DFT-LDA predicts that tetragonal (P42/nmc) ZrO2 doped with 12.5 at.% Ce (cation basis) (clamped to the polar phase's (001) plane at -2% biaxial strain, in its own lowest orientation, one quasi-random Zr28Ce4O64 cell) (remark: the same calculation in r2SCAN+rVV10 missed its lab check) has a mean static permittivity (at fixed strain) of 35.9, a static permittivity normal to the film (at fixed strain, with its fourfold axis along the film's normal) of 23.5, a lowest principal static permittivity (at fixed strain) of 23.5, a middle principal static permittivity (at fixed strain) of 40.3 and a highest principal static permittivity (at fixed strain) of 44.0. DFT (PBEsol) predicts that monoclinic Hf0.5Zr0.5O2 (P21/c) alloyed with Ca and W at 6.25% and 6.25% of the metal sites, respectively (stress-free, one quasi-random Hf14Zr14Ca2W2O64 cell) has a mean static permittivity (at fixed strain) of 20.7, a lowest principal static permittivity (at fixed strain) of 16.9, a middle principal static permittivity (at fixed strain) of 21.8 and a highest principal static permittivity (at fixed strain) of 23.5. DFT (PBEsol) predicts that tetragonal (P42/nmc) HfO2 with Sr on 9.38% of the cation sites and compensating vacancies on 4.69% of the O sites (stress-free, one quasi-random Hf29Sr3O61 cell) (remark: the same calculation in r2SCAN+rVV10 missed its lab check; the tetragonal cell is distorted, and is tetragonal only on average) has a mean static permittivity (at fixed strain) of 28.0, a lowest principal static permittivity (at fixed strain) of 24.2, a middle principal static permittivity (at fixed strain) of 28.0 and a highest principal static permittivity (at fixed strain) of 31.8. HSE06 hybrid DFT gives monoclinic Hf0.5Zr0.5O2, space group P21/c, doped with nickel (9.38% of cation sites) and containing 4.69% compensating oxygen vacancies (stress-free, one quasi-random Zr15Hf14Ni3O61 cell) a mean static permittivity (at fixed strain) of 17.5, a lowest principal static permittivity (at fixed strain) of 15.2, a middle principal static permittivity (at fixed strain) of 18.1 and a highest principal static permittivity (at fixed strain) of 19.1. DFT-LDA predicts that Sr-doped tetragonal (P42/nmc) HfO2 with Sr on 3.12% of cation sites and compensating vacancies on 1.56% of O sites (clamped to the polar phase's (111) plane at +2% biaxial strain, in its own lowest orientation, one quasi-random Hf31SrO63 cell) (remark: the same calculation in r2SCAN+rVV10 missed its lab check; the tetragonal cell is distorted, and is tetragonal only on average) has a mean static permittivity (at fixed strain) of 27.5, a static permittivity normal to the film (at fixed strain, with its fourfold axis at about 55° to the film's normal) of 24.9, a lowest principal static permittivity (at fixed strain) of 20.6, a middle principal static permittivity (at fixed strain) of 26.8 and a highest principal static permittivity (at fixed strain) of 35.3. DFT (PBEsol) predicts that Be-substituted rocksalt MgO (2 Be_Mg per 16-f.u. cell) (one quasi-random cell, (001) film clamped to the lattice of TiN, space group P1, pseudocubic axes a ≤ b, single domain at 0 K and fixed strain) (remark: the same calculation in r2SCAN+rVV10 missed its lab check; r2SCAN+rVV10 misses the rise in permittivity seen in real (Be,Mg)O films) has a mean static permittivity of 10.4, a static permittivity normal to the film of 9.82, a static permittivity along a of 10.3, a static permittivity along b of 11.1 and a static permittivity along c of 9.83. r2SCAN+rVV10 with PBEsol's Born charges and ε∞ gives a (111) superlattice of perovskite SrTiO3 and CaTiO3 (3 and 1 cation planes in turn, stress-free, space group P1, pseudocubic axes a ≤ b ≤ c, single domain at 0 K and fixed strain) (remark: this method missed its lab check; functionals disagree over twofold along one direction; functionals disagree on how polar it is; the cell is polar, so this may be a frozen ferroelectric's response; omits the quantum motion that keeps real SrTiO3 non-polar) a mean static permittivity of 175, a static permittivity normal to the layers of 130, a static permittivity along a of 172, a static permittivity along b of 165 and a static permittivity along c of 187. r2SCAN+rVV10 predicts that ZrO2 (polar orthorhombic, No. 29) doped with Gd on 3.12% of cation sites and F on 1.56% of anion sites (stress-free, one quasi-random Zr31GdO63F cell) has a mean static permittivity (at fixed strain) of 24.9, a static permittivity along the long axis a (at fixed strain) of 21.2, a static permittivity along b (at fixed strain) of 26.6 and a static permittivity along the polar axis c (at fixed strain) of 26.8. DFT (PBEsol) predicts that Ti-doped polar orthorhombic Hf0.5Zr0.5O2 (Pca2₁) with Ti on 6.25% of cation sites ((111) film at -2% biaxial strain, one quasi-random Hf15Zr15Ti2O64 cell) (remark: not checked against measurements) has a mean static permittivity (at fixed strain) of 24.5, a static permittivity normal to the film (at fixed strain) of 26.3, a mean optical permittivity of 5.49, a static permittivity along the long axis a (at fixed strain) of 21.7, a static permittivity along b (at fixed strain) of 26.8 and a static permittivity along the polar axis c (at fixed strain) of 25.2. DFT (PBEsol) predicts that HfO2 (polar orthorhombic, No. 29) doped with Sc and Ta on 6.25% and 6.25% of the cation sites respectively (stress-free, one quasi-random Hf28Sc2Ta2O64 cell) has a mean static permittivity (at fixed strain) of 22.9, a static permittivity along the long axis a (at fixed strain) of 20.5, a static permittivity along b (at fixed strain) of 25.4 and a static permittivity along the polar axis c (at fixed strain) of 22.8. r2SCAN+rVV10 with PBEsol's Born charges and ε∞ predicts that Zr-substituted perovskite BaTiO3 (1 Zr on Ti sites per 8 formula units) (stress-free, space group R3m, pseudocubic axes a ≤ b ≤ c, single domain at 0 K and fixed strain) (remark: this method missed its lab check; the cell is polar, so this may be a frozen ferroelectric's response) has a mean static permittivity of 40.7, a static permittivity along a of 40.7, a static permittivity along b of 40.7 and a static permittivity along c of 40.7. DFT-LDA gives a (100) superlattice of rutile TiO2 and ZrO2 (1 and 3 cation planes in turn, stress-free, space group P2, the ideal rutile cell's axes, single domain at 0 K and fixed strain) (remark: the same calculation in r2SCAN+rVV10 missed its lab check; the cell is polar, so this may be a frozen ferroelectric's response; undoped rutile TiO2 comes out much too soft) a mean static permittivity of 34.9, a static permittivity normal to the layers of 36.6, a static permittivity along a of 36.6, a static permittivity along b of 38.1 and a static permittivity along c of 29.9. r2SCAN meta-GGA gives 6.25 cat.% La + 3.12 cat.% Si co-doped tetragonal ZrO2 (P42/nmc) with compensating O vacancies on 1.56% of O sites (stress-free, one quasi-random Zr29La2SiO63 cell) (remark: the same calculation in r2SCAN+rVV10 missed its lab check) a mean static permittivity (at fixed strain) of 39.5, a lowest principal static permittivity (at fixed strain) of 21.7, a middle principal static permittivity (at fixed strain) of 48.0 and a highest principal static permittivity (at fixed strain) of 48.7. r2SCAN meta-GGA gives polar orthorhombic (Pca21) Hf0.5Zr0.5O2 with Cr on 18.8% of the cation sites and compensating vacancies on 4.69% of the O sites (stress-free, one quasi-random Hf13Zr13Cr6O61 cell) a mean static permittivity (at fixed strain) of 23.4, a static permittivity along the long axis a (at fixed strain) of 20.5, a static permittivity along b (at fixed strain) of 23.5 and a static permittivity along the polar axis c (at fixed strain) of 26.3. r2SCAN+rVV10 gives P42/nmc ZrO2 containing 1.56% uncompensated V_O per O site (clamped to the polar phase's (111) plane at +2% biaxial strain, in its own lowest orientation, Zr32O63 cell) (remark: this method missed its lab check; functionals disagree widely) a mean static permittivity (at fixed strain) of 69.2, a static permittivity normal to the film (at fixed strain, with its fourfold axis at about 55° to the film's normal) of 31.8, a lowest principal static permittivity (at fixed strain) of 17.8, a middle principal static permittivity (at fixed strain) of 41.9 and a highest principal static permittivity (at fixed strain) of 147.8. r2SCAN+rVV10 with PBEsol's Born charges and ε∞ gives perovskite SrTiO3:Y,Nb (1 Y_Ti + 1 Nb_Ti per 8 f.u.) (lowest arrangement found, stress-free, space group P1, pseudocubic axes a ≤ b ≤ c, single domain at 0 K and fixed strain) (remark: this method missed its lab check; the cell is polar, so this may be a frozen ferroelectric's response; omits the quantum motion that keeps real SrTiO3 non-polar) a mean static permittivity of 58.2, a static permittivity along a of 48.1, a static permittivity along b of 64.5 and a static permittivity along c of 62.1.